First-principles data

When an AP-stacked heterobilayer of GaSe-structured AlSe over SnS₂ with the AbC AccA stacking sequence (site order bottom to top, uppercase = anion, coherently strained layers) is calculated with optB86b-vdW (remark: not checked against measurements; sensitive to the choice of valence shells), the perpendicular distance between facing atomic planes of neighbouring layers is 3.097 Å.
When a bilayer of MoSiGeN4 (N-Ge-N-Mo-N-Si-N from the bottom) on MoSi2N4 in AbBcBbA BcCaCcB stacking (site order bottom to top, uppercase = anion, coherently strained layers) is calculated with r2SCAN+rVV10 (remark: not checked against measurements), the perpendicular distance between facing atomic planes of neighbouring layers is 2.905 Å, the potential step (top vacuum minus bottom vacuum) is 709.4 mV, the interlayer shear mode frequency in the rigid-layer approximation is 19.2 1/cm, the rigid-layer LBM frequency is 33.1 1/cm and the net number of electrons transferred per unit area from the lower layer to the upper layer is -2.46 ×10¹² cm⁻².
We ran optB86b-vdW on a heterobilayer with PtS₂ on top of polar CuBiP₂S₆ (√3×√3 on 1×1, 30° twist, polar layer lattice-matched by strain, its polarization P directed toward PtS₂, contact at its Cu-side surface) (remark: not checked against measurements) and found that its perpendicular distance between facing atomic planes of neighbouring layers is 2.960 Å and its electrostatic potential difference (top vacuum minus bottom vacuum) is 0.109 V.
When a ZrSSe (S-Zr-Se from the bottom) on HfSe₂ bilayer in AbC AbC stacking (site order bottom to top, uppercase = anion, coherently strained layers) is calculated with LDA (remark: not checked against measurements; rough, as the gap is nearly or fully closed), the perpendicular distance between facing atomic planes of neighbouring layers is 2.817 Å, the potential step (top vacuum minus bottom vacuum) is -84.7 mV, the interlayer shear mode frequency in the rigid-layer approximation is 18.2 1/cm and the rigid-layer LBM frequency is 36.4 1/cm.